DFT results

Compound	Case	Functional	Remark	Result
otherwise hydrogen-terminated Si(110) surface	band of the symmetric Ga-C stretch of CH3 bonded to Ga (one mode per cell) at the reacting site after the step Ga(CH3)3(g) → Ga(CH3)2* + CH3* (at two bonded surface atoms (bare Si and bare Si)), 1.3 nm² per periodic cell	DFT-PBEsol	the product may have lower forms	average interatomic distance in the bonds that stretch 1.963 angstrom
SiO$_2$(101) (α-cristobalite, 4.9 single silanols/nm²)	band of the O-H stretch of OH bonded to Hf (one mode per cell) at the reacting site before the step O-HfCl2(OH)* + H2O → O-HfCl(OH)2* + HCl (earlier: HfCl4 binds at O-H and loses Cl as HCl, then H2O replaces the grafted group's Cl with OH, releasing HCl), 1.6 nm² per periodic cell	DFT-PBEsol	-	average interatomic distance in the bonds that stretch 0.973 angstrom
amorphous HfO$_2$ surface with 6.7 OH groups per nm²	band of the Hf-O stretch of O bonded to two Hf (mixed with the Hf-O stretch of OH bonded to two Hf; one mode per cell) at the reacting site before the step O-H* + O-HfCl3* → (O)2HfCl2* + HCl (earlier: HfCl4 binds at O-H and loses Cl as HCl), 1.2 nm² per periodic cell	r²SCAN+rVV10	one small patch, and a learned potential made the glass	average interatomic distance in the bonds that stretch 2.008 angstrom; bond-parallel Cartesian force constant k$_∥$ between the two bonded atoms 12.3 eV/Å²
Si$_{0.5}$Ge$_{0.5}$(100), with OH on each dimer's Si and H on its Ge, on alternate sides of the row	band of the Si-O stretch of O bonded to Hf and Si (mixed with the Hf-O stretch of O bonded to Hf and Si; one mode per cell) at the reacting site after the step O-H* + HfCl4 → O-HfCl3* + HCl, 1.2 nm² per periodic cell	r²SCAN+rVV10	one random arrangement of the alloy; the product may have lower forms	average interatomic distance in the bonds that stretch 1.667 angstrom; bond-parallel Cartesian force constant k$_∥$ between the two bonded atoms 19.2 eV/Å²; proportion of the band due to the named motion 56 %
bare Ge(100), with buckled dimers (p(2×2))	band of the symmetric C-H stretch of CH3 bonded to Si (3 modes per cell) at the reacting site after the step SiMe3(NMe2) → SiMe3* + NMe2*, 1.3 nm² cell	r²SCAN+rVV10	the product may have lower forms	average interatomic distance in the bonds that stretch 1.095 angstrom; bond-parallel Cartesian force constant k$_∥$ between the two bonded atoms 29.8 eV/Å²
(0001)-oriented β-Si$_3$N$_4$ with 6.0 NH$_2$ and 6.0 NH surface species per nm²	band of the Si-N stretch of NH2 bonded to Si (mixed with the Si-N stretch of NH2 bonded to Hf and Si; 2 modes per cell) at the reacting site before the step N-HfCl2(NH2)* + NH3 → N-HfCl(NH2)2* + HCl (earlier: HfCl4 binds at N-H and loses Cl as HCl, then NH3 replaces the grafted group's Cl with NH2, releasing HCl), 1.5 nm² per periodic cell	rev-vdW-DF2	-	average interatomic distance in the bonds that stretch 1.751 angstrom
bare (010) surface of β-Ga$_2$O$_3$	band of the symmetric C-H stretch of CH3 bonded to Si (3 modes per cell) at the reacting site after the step SiMe3(NMe2) → SiMe3* + NMe2*, 1.4 nm² per periodic cell	DFT-PBEsol	the product may have lower forms	average interatomic distance in the bonds that stretch 1.106 angstrom
uncovered (0001) face of ruthenium	band of the C-C stretch of CH bonded to two C and Ru (mixed with the skeletal bend at Ru bonded to two C and 9 Ru; the 2nd highest in wavenumber of 3 such; one mode per cell) at the reacting site before the step C5H5* → C5H4* + H* (earlier: Cp is adsorbed alone), 1.0 nm² per periodic cell	DFT-PBEsol	-	average interatomic distance in the bonds that stretch 1.465 angstrom
uncovered (110) face of molybdenum	band of the Si-C stretch of CH3 bonded to Si (one mode per cell) at the reacting site after the step SiHMe3 → SiMe3* + H*, 1.1 nm² per periodic cell	rev-vdW-DF2	the product may have lower forms	average interatomic distance in the bonds that stretch 1.904 angstrom
hydroxylated m-ZrO$_2$(001) with 7.5 bridging OH/nm²	band of the Mo-O stretch of O bonded to Mo and Zr (one mode per cell) at the reacting site after the step O-H* + MoO2Cl2 → O-MoO2Cl* + HCl, 1.1 nm² per periodic cell	rev-vdW-DF2	the product may have lower forms	average interatomic distance in the bonds that stretch 1.759 angstrom
amorphous InGaZnO$_4$ surface with 6.9 OH groups per nm²	band of the antisymmetric C-H stretch of CH3 bonded to N (the lower in wavenumber of 2 such; 2 modes per cell) at the reacting site before the step O-H* + O-SiMe2(NMe2)* → (O)2SiMe2* + HNMe2 (earlier: SiMe2(NMe2)2 binds at O-H and loses NMe2 as HNMe2), 1.2 nm² per periodic cell	r²SCAN+rVV10	one small patch, and a learned potential made the glass	average interatomic distance in the bonds that stretch 1.098 angstrom; bond-parallel Cartesian force constant k$_∥$ between the two bonded atoms 28.5 eV/Å²
uncovered (111) face of rhodium	band of the C-H stretch of CH bonded to two C and Rh (the lower in wavenumber of 2 such; one mode per cell) at the reacting site before the step C5H5* + H* → CpH (earlier: CpH dissociates at a bond to H), 1.0 nm² per periodic cell	DFT-PBEsol	-	average interatomic distance in the bonds that stretch 1.098 angstrom
bare Al(111)	band of the Al-Mo stretch of Mo bonded to four Al and four Cl (mixed with the motion of the slab's own bonds; Al-Cl stretch of Cl bonded to Al and Mo; one mode per cell) at the reacting site after the step MoCl5 → MoCl4* + Cl*, 1.1 nm² cell	rev-vdW-DF2	the product may have lower forms	average interatomic distance in the bonds that stretch 2.587 angstrom
uncovered (110) face of tungsten	band of the symmetric Mo-F stretch of F bonded to Mo and W (mixed with the W-F stretch of F bonded to Mo and W; one mode per cell) at the reacting site after the step MoF6 → MoF5* + F*, 1.1 nm² per periodic cell	DFT-PBEsol	the product may have lower forms	average interatomic distance in the bonds that stretch 2.039 angstrom
hydroxylated α-Al2O3(0001), with 15.3 bridging OH per nm²	band of the Al-O stretch of OH bonded to two Al (mixed with the Al-O stretch of OH bonded to two Al and Ru; one mode per cell) at the reacting site after the step O-H* + Ru(EtCp)2 → O-Ru(EtCp)* + EtCpH, 1.4 nm² cell	DFT-PBEsol	the product may have lower forms	average interatomic distance in the bonds that stretch 1.835 angstrom